Relaxed structures from a DFT study of these cases:
- an O vacancy with added 2 H near the interface of La-doped HfO2/SiO2 on Si(001)
- an O vacancy near the interface of La-doped HfO2/SiO2 on Si(001)

They can include metastable forms and reference structures, such as a clean host or a free molecule. Learned potentials proposed many of the starting structures, and made any amorphous part.

A periodic cell (H6Hf29La4O127Si122, charge +1, net moment 1 μB), relaxed in HSE06:
288
Lattice="10.8885 0 0 0 10.8885 0 -0.2157 0.2866 38.3443" pbc="T T T"
Si 7.331 1.502 0.17
Si 6.419 6.597 0.341
Si 3.541 9.469 0.307
Si 9.235 3.962 0.475
Si 4.293 4.35 0.527
Si 1.631 7.015 0.477
Si 9.932 10.033 0.522
Si 0.674 0.945 0.639
Si 5.517 2.619 1.507
Si 5.305 8.316 1.53
Si 8.002 5.5 1.716
Si 10.865 8.204 1.669
Si 2.49 0.024 1.795
Si 8.232 0.084 1.808
Si 10.739 2.772 1.83
Si 2.763 5.517 1.863
Si 4.029 1.403 2.945
Si 6.716 4.044 3.045
Si 9.434 6.865 2.998
Si 6.717 9.583 2.964
Si 1.306 4.131 3.084
Si 4.073 6.971 3.113
Si 1.245 9.519 3.181
Si 9.43 1.472 3.255
Si 5.354 0.042 4.352
Si 2.688 2.751 4.383
Si 5.389 5.486 4.388
Si 10.795 5.505 4.389
Si 8.072 8.219 4.359
Si 10.804 0.042 4.501
Si 8.036 2.801 4.53
Si 2.654 8.212 4.501
Si 4.005 4.141 5.749
Si 1.328 1.401 5.792
Si 6.673 1.385 5.795
Si 9.458 4.163 5.798
Si 1.267 6.831 5.792
Si 6.76 6.833 5.755
Si 4.028 9.595 5.787
Si 9.412 9.557 5.778
Si 5.335 2.776 7.133
Si 10.82 2.772 7.12
Si 2.635 5.465 7.126
Si 5.381 8.197 7.11
Si 10.796 8.213 7.128
Si 8.065 10.915 7.127
Si 8.106 5.505 7.158
Si 2.672 10.931 7.16
Si 3.998 1.419 8.515
Si 9.44 1.396 8.465
Si 1.285 4.115 8.494
Si 6.725 4.12 8.486
Si 4.009 6.833 8.469
Si 9.461 6.864 8.508
Si 1.288 9.558 8.494
Si 6.726 9.556 8.489
Si 8.057 2.726 9.84
Si 5.364 5.479 9.844
Si 10.828 5.493 9.836
Si 2.647 8.172 9.845
Si 8.084 8.207 9.848
Si 5.388 10.946 9.833
Si 10.826 10.955 9.828
Si 2.616 2.751 9.864
Si 9.455 4.098 11.125
Si 4.029 9.573 11.144
Si 3.999 4.096 11.19
Si 1.306 6.801 11.239
Si 6.734 6.835 11.206
Si 9.448 9.602 11.153
Si 1.27 1.408 11.252
Si 6.694 1.397 11.271
Si 8.093 5.393 12.491
Si 5.378 8.245 12.521
Si 10.804 8.242 12.479
Si 2.703 10.912 12.529
Si 5.264 2.745 12.634
Si 10.761 2.807 12.572
Si 2.662 5.381 12.604
Si 8.124 10.93 12.571
Si 4.041 6.838 13.835
Si 9.474 6.796 13.752
Si 1.298 9.59 13.83
Si 6.7 4.104 13.913
Si 6.76 9.575 13.921
Si 9.423 1.452 13.956
Si 1.288 4.015 14.04
Si 3.907 1.364 14.077
Si 0.311 0.422 15.054
Si 0.225 5.806 15.106
Si 7.91 7.882 15.082
Si 2.473 8.005 15.095
Si 5.615 5.75 15.179
Si 5.618 0.244 15.275
Si 7.785 2.542 15.298
Si 1.985 2.117 15.375
O 1.345 6.913 15.554
O 6.761 6.854 15.635
O 6.697 1.391 15.753
H 4.995 5.198 16.411
O 8.8 8.352 16.381
H -0.087 10.826 16.394
O 10.465 5.395 16.55
O 3.158 8.542 16.481
O 5.065 10.4 16.636
O 8.315 3.277 16.671
O 2.042 2.268 17.054
Si 3.825 9.691 17.374
O 2.71 10.764 17.767
Si 8.885 8.276 17.968
Si 8.167 3.912 18.137
Si 10.52 5.627 18.118
O 7.24 5.244 18.166
Si 1.933 1.191 18.281
O 9.909 7.099 18.546
O 9.402 9.703 18.476
O 0.391 0.742 18.601
O 7.455 7.886 18.604
O 9.614 4.421 18.725
O 1.124 5.613 18.752
O 4.367 9.017 18.753
O 7.511 2.806 19.1
Si 6.901 6.462 19.181
O 5.278 6.576 19.235
Si 10.299 10.65 19.426
O 2.545 1.694 19.692
Si 4.371 7.781 19.796
O 5.788 0.936 19.97
O 3.151 4.59 20.13
Si 2.05 5.755 20.054
O 2.882 7.158 20.117
Si 6.581 2.289 20.299
O 0.299 9.538 20.279
O 9.388 0.583 20.441
O 5.535 3.508 20.663
O 7.526 6.274 20.654
O 2.893 9.933 20.827
O 5.16 8.461 21.075
Hf 4.792 10.586 21.144
O 0.546 3.043 21.32
Si 4.206 4.199 21.294
H 9.608 4.837 21.281
O 0.998 5.655 21.349
Si 1.443 9.761 21.449
La 9.875 7.534 21.522
Hf 2.098 1.86 21.623
O 7.488 2.175 21.647
O 8.416 9.207 21.643
Si 0.014 4.402 21.907
Hf 8.359 0.327 22.105
O 4.828 5.436 22.103
O 1.065 0.235 22.256
O 3.887 0.895 22.398
O 3.373 3.323 22.353
O 1.216 8.477 22.364
La 7.22 4.711 22.484
H 2.55 7.154 22.53
O 6.334 10.473 22.465
Hf 6.756 8.343 22.556
O 8.091 6.856 23.081
O 2.713 6.852 23.434
O 10.549 4.351 23.459
O 9.598 0.563 23.569
O 10.252 7.75 23.806
O 1.871 2.033 23.924
Hf 4.691 6.442 23.881
O 5.127 8.349 23.926
O 5.66 2.794 24.018
Hf 3.922 1.878 24.21
Hf 1.19 7.945 24.441
O 7.489 9.067 24.43
O 6.318 5.307 24.514
Hf 0.429 0.83 24.562
Hf 8.692 7.531 25.034
O 1.34 9.951 24.959
O 4.148 10.946 25.078
O 0.932 6.036 25.262
Hf 5.81 9.835 25.338
Hf 10.702 4.343 25.505
O 9.072 5.594 25.64
O 10.358 2.238 25.701
Hf 5.986 3.747 25.792
O 4.18 5.972 25.79
O 4.201 2.758 26.196
O 2.265 7.966 26.243
O 9.847 8.515 26.32
O 7.672 2.996 26.36
O 4.795 8.762 26.645
Hf 2.752 9.939 26.606
O 1.89 0.928 26.719
O 6.673 10.982 26.701
O 1.481 4.078 26.777
Hf 2.328 5.974 26.779
O 7.437 7.448 26.872
O 6.32 5.105 27.339
Hf 9.126 2.025 27.444
Hf 5.394 6.928 27.363
O 9.856 4.133 27.508
Hf 8.305 5.528 27.591
Hf 3.201 2.012 27.846
O 9.663 10.967 27.75
O 4.053 10.938 27.973
Hf 8.988 8.847 28.062
O 3.8 5.988 28.26
O 1.071 6.196 28.366
O 1.7 9.607 28.417
Hf 6.132 0.397 28.583
O 9.254 6.864 28.728
O 10.72 2.193 28.789
Hf 0.653 4.106 28.794
O 7.594 1.859 28.944
O 5.014 2.16 29.082
O 2.487 3.426 29.128
O 7.399 9.667 29.082
Hf 0.332 0.23 29.181
O 5.756 7.274 29.304
O 8.018 4.71 29.449
O 10.337 9.222 29.526
O 2.252 0.964 29.582
Hf 1.122 7.771 29.725
O 3.183 8.044 29.798
Hf 3.215 10.071 30.003
Hf 6.689 3.353 30.171
Hf 4.108 6.217 30.233
O 5.224 10.237 30.171
O 5.085 4.478 30.516
O -0.065 4.685 30.637
Hf 6.444 8.665 30.674
O 2.148 5.822 30.821
Hf 9.078 5.939 30.856
O 8.09 7.658 30.91
O 10.704 7.196 31.059
O -0.107 0.584 31.174
La 3.558 2.393 31.17
O 1.502 9.293 31.189
O 6.084 2.048 31.657
O 1.159 2.949 31.751
Si 1.32 4.722 31.801
O 5.08 7.458 31.751
O 7.841 4.303 31.852
O 3.316 10.952 31.874
La 9.744 9.002 32.03
Si 0.033 1.835 32.199
O 9.423 2.383 32.307
O 2.925 4.355 32.534
O 7.241 9.619 32.477
O 9.242 6.582 32.954
Si 8.46 3.424 33.077
O 0.628 5.273 33.14
Hf 2.278 9.745 33.09
Si 6.005 1.998 33.283
Si 4.606 7.466 33.325
O 3.083 7.975 33.356
O 4.786 3.064 33.595
O 0.505 1.363 33.694
O 5.762 0.488 33.801
Si 3.947 4.482 33.787
O 4.764 5.895 33.754
O 7.35 2.601 33.91
Si 10.128 5.641 33.896
O 0.287 9.767 33.865
Si 6.467 9.891 33.891
O 9.301 4.265 34.139
O 5.488 8.594 34.091
O 3.049 10.685 34.642
Si 0.028 11.117 34.786
O 3.227 4.454 35.194
O 7.384 9.908 35.23
O 9.404 0.544 35.259
O 10.502 6.202 35.349
Si 2.606 0.42 36.041
O 2.739 2.033 36.038
O 0.984 11.023 36.079
Si 2.489 3.592 36.333
O 0.944 4.079 36.34
Si 8.237 10.832 36.26
Si 0.081 5.416 36.685
O 7.24 0.983 37.042
O 3.447 10.639 37.259
H 6.842 7.403 37.449
O 9.048 9.976 37.372
O 9.679 4.977 37.525
O 0.941 6.488 37.503
H 0.822 1.782 37.669
O 3.164 3.948 37.728
O 8.01 3.114 38.217
O 5.095 5.746 38.215
O 2.405 8.468 38.243

A periodic cell (H6Hf29La4O127Si122), relaxed in HSE06:
288
Lattice="10.8885 0 0 0 10.8885 0 -0.2157 0.2866 38.3443" pbc="T T T"
Si 7.348 1.51 0.174
Si 6.44 6.613 0.334
Si 3.562 9.481 0.293
Si 9.245 3.973 0.487
Si 4.318 4.357 0.515
Si 1.645 7.027 0.472
Si 9.937 10.041 0.525
Si 0.68 0.956 0.626
Si 5.547 2.643 1.514
Si 5.33 8.338 1.521
Si 8.019 5.521 1.719
Si 0.002 8.226 1.672
Si 2.513 0.05 1.775
Si 8.257 0.109 1.821
Si 10.764 2.789 1.827
Si 2.788 5.532 1.851
Si 4.049 1.431 2.938
Si 9.457 6.891 2.995
Si 6.738 9.61 2.964
Si 6.74 4.073 3.053
Si 1.331 4.156 3.078
Si 4.097 6.995 3.102
Si 1.275 9.552 3.175
Si 9.458 1.501 3.261
Si 5.382 0.08 4.346
Si 2.72 2.787 4.38
Si 5.42 5.525 4.389
Si 10.829 5.542 4.383
Si 8.105 8.255 4.356
Si 10.842 0.078 4.502
Si 8.072 2.841 4.534
Si 2.69 8.251 4.493
Si 4.037 4.182 5.747
Si 1.365 1.444 5.792
Si 6.705 1.427 5.79
Si 9.495 4.208 5.798
Si 1.301 6.873 5.785
Si 6.795 6.877 5.755
Si 4.063 9.639 5.783
Si 9.448 9.597 5.775
Si 8.106 0.076 7.121
Si -0.022 2.827 7.118
Si 5.376 2.826 7.132
Si 2.676 5.517 7.121
Si 5.426 8.253 7.106
Si 10.839 8.262 7.127
Si 2.717 0.095 7.16
Si 8.152 5.56 7.158
Si 4.043 1.476 8.52
Si 9.482 1.452 8.453
Si 1.331 4.173 8.494
Si 6.77 4.176 8.48
Si 4.053 6.893 8.458
Si 9.506 6.922 8.513
Si 1.334 9.613 8.49
Si 6.77 9.615 8.49
Si -0.011 0.135 9.814
Si 5.442 0.123 9.84
Si 8.11 2.787 9.831
Si -0.004 5.559 9.839
Si 5.416 5.551 9.829
Si 2.706 8.238 9.841
Si 2.671 2.822 9.869
Si 8.135 8.277 9.853
Si 9.509 4.157 11.116
Si 9.504 9.685 11.147
Si 1.318 1.476 11.245
Si 4.06 4.182 11.185
Si 1.371 6.874 11.238
Si 6.778 6.905 11.202
Si 4.084 9.638 11.151
Si 6.751 1.472 11.274
Si 2.757 0.103 12.523
Si 8.146 5.462 12.468
Si -0.015 8.332 12.461
Si 5.438 8.318 12.537
Si 8.193 0.13 12.577
Si 5.333 2.844 12.628
Si -0.066 2.88 12.57
Si 2.74 5.471 12.613
Si 9.537 6.872 13.695
Si 1.358 9.672 13.834
Si 6.775 4.195 13.922
Si 4.105 6.926 13.879
Si 6.835 9.655 13.921
Si 3.959 1.472 14.047
Si 9.486 1.545 13.974
Si 1.358 4.098 14.022
Si 0.379 0.509 15.061
Si 0.271 5.884 15.065
Si 8.019 7.962 15.065
Si 2.518 8.099 15.132
Si 5.676 0.36 15.219
Si 5.709 5.844 15.203
Si 7.858 2.648 15.334
Si 2.042 2.214 15.385
O 1.374 7.003 15.536
O 6.87 6.941 15.635
O 6.756 1.49 15.719
O 8.995 8.409 16.302
H 5.119 5.286 16.444
H -0.012 10.917 16.402
O 10.447 5.425 16.451
O 3.179 8.677 16.511
O 5.066 10.549 16.553
O 8.347 3.351 16.727
O 2.078 2.382 17.052
Si 3.869 9.857 17.364
O 2.755 10.913 17.793
Si 9.116 8.306 17.895
Si 10.723 5.619 18.023
Si 8.323 3.968 18.221
Si 1.958 1.33 18.312
O 7.449 5.325 18.327
O 1.417 5.544 18.342
O 9.628 9.731 18.404
O 10.12 7.11 18.453
O 7.669 7.975 18.504
O 0.422 0.868 18.614
O 9.824 4.431 18.695
O 4.545 9.264 18.713
O 5.437 6.746 19.027
O 7.661 2.869 19.191
Si 7.044 6.636 19.187
Si 10.403 10.699 19.439
O 2.997 7.33 19.648
Si 4.491 7.908 19.615
O 2.537 1.848 19.726
Si 2.161 5.932 19.757
O 5.805 1.038 19.932
O 3.309 4.821 20.109
Si 6.652 2.339 20.333
O 0.434 9.627 20.286
O 9.41 0.543 20.444
O 5.663 3.603 20.729
O 7.518 6.654 20.728
O 0.957 6.075 20.772
O 2.985 9.901 20.899
O 5.244 8.483 20.959
Hf 4.854 10.624 21.099
Si 4.318 4.372 21.283
La 10.143 7.451 21.384
H 9.664 4.966 21.547
Si 1.525 9.821 21.519
O 0.476 3.084 21.572
Hf 2.141 2.045 21.676
O 7.521 2.103 21.693
O 8.545 9.154 21.704
Hf 8.438 0.248 22.144
O 5.016 5.568 22.132
O 1.198 0.333 22.281
O 3.964 0.989 22.34
O 3.462 3.488 22.326
Hf 6.874 8.226 22.317
Si 10.725 4.286 22.395
O 6.394 10.386 22.387
O 1.151 8.592 22.458
La 7.33 4.418 22.797
H 0.845 5.167 22.976
O 7.792 6.685 23.207
O 9.701 0.475 23.592
O 9.784 3.834 23.662
O 2.657 6.786 23.674
O 10.206 7.408 23.733
O 5.301 8.111 23.797
Hf 4.495 6.351 23.935
O 1.967 2.054 23.985
O 5.752 2.63 24.116
Hf 3.992 1.732 24.231
Hf 1.147 7.801 24.414
O 7.559 9.053 24.368
Hf 0.523 0.77 24.584
O 6.165 5.148 24.602
Hf 8.65 7.45 24.982
O 1.358 9.846 24.951
O 4.181 10.784 25.01
O 0.774 5.837 25.32
Hf 5.837 9.65 25.267
Hf 10.527 4.197 25.584
O 8.942 5.508 25.695
O 10.356 2.066 25.809
Hf 5.916 3.643 25.894
O 4.104 5.798 25.873
O 4.17 2.613 26.229
O 2.124 7.832 26.307
O 9.806 8.413 26.305
O 7.641 2.912 26.422
O 4.7 8.597 26.533
Hf 2.715 9.78 26.583
O 1.88 0.803 26.667
O 6.621 10.78 26.705
O 1.416 3.91 26.845
Hf 2.227 5.833 26.765
O 7.35 7.383 26.869
O 6.253 5.003 27.44
Hf 5.307 6.814 27.367
Hf 9.086 1.905 27.472
O 9.784 4.038 27.553
Hf 8.229 5.462 27.618
Hf 3.123 1.896 27.845
O 9.602 10.847 27.795
Hf 8.928 8.762 28.029
O 3.999 10.806 27.975
O 3.708 5.908 28.295
O 0.996 6.066 28.396
O 1.643 9.508 28.423
Hf 6.078 0.277 28.573
O 10.664 2.077 28.831
Hf 0.614 3.986 28.82
O 9.172 6.793 28.756
O 7.53 1.739 28.968
O 4.957 2.048 29.083
O 7.355 9.568 29.108
O 2.45 3.312 29.17
Hf 0.269 10.995 29.217
O 5.686 7.202 29.311
O 7.989 4.603 29.482
O 10.275 9.11 29.533
O 2.19 0.857 29.581
Hf 1.065 7.669 29.705
O 3.118 7.954 29.825
Hf 3.169 9.974 29.988
Hf 6.644 3.254 30.171
Hf 4.055 6.124 30.243
O 5.176 10.147 30.179
O 5.045 4.386 30.524
O -0.111 4.585 30.676
Hf 6.399 8.575 30.677
O 2.103 5.73 30.843
Hf 9.033 5.845 30.866
O 8.026 7.551 30.967
O 10.661 7.099 31.059
O -0.165 0.49 31.213
La 3.521 2.299 31.159
O 1.434 9.211 31.199
O 6.044 1.974 31.68
O 1.13 2.85 31.765
Si 1.277 4.627 31.81
O 5.024 7.393 31.766
O 7.799 4.23 31.885
O 3.273 10.859 31.866
La 9.704 8.905 32.028
Si -0.005 1.751 32.218
O 9.396 2.319 32.346
O 2.896 4.263 32.541
O 7.209 9.554 32.501
O 9.225 6.508 32.977
Si 8.425 3.358 33.106
Hf 2.227 9.67 33.078
O 0.602 5.163 33.168
Si 5.97 1.93 33.303
Si 4.569 7.403 33.339
O 3.047 7.914 33.394
O 4.763 3 33.636
O 0.48 1.289 33.714
O 5.721 0.421 33.826
Si 3.918 4.414 33.786
O 4.733 5.829 33.761
O 7.32 2.521 33.936
Si 10.106 5.562 33.91
O 0.244 9.69 33.892
Si 6.433 9.826 33.907
O 5.46 8.523 34.115
O 9.258 4.201 34.18
O 2.998 10.652 34.623
Si 0.002 11.044 34.799
O 3.186 4.418 35.192
O 9.381 0.49 35.278
O 10.506 6.155 35.349
O 7.339 9.868 35.265
Si 2.578 0.385 36.025
O 2.701 2 36.052
O 0.959 10.97 36.101
Si 2.484 3.562 36.349
Si 8.208 10.797 36.272
O 0.945 4.062 36.416
Si 0.089 5.415 36.7
O 7.235 0.975 37.059
O 3.454 10.626 37.237
H 6.866 7.414 37.443
O 9.017 9.955 37.403
O 0.944 6.509 37.498
O 9.681 5.01 37.551
H 0.804 1.789 37.651
O 3.213 3.918 37.722
O 8.03 3.12 38.219
O 5.114 5.763 38.21
O 2.428 8.473 38.251
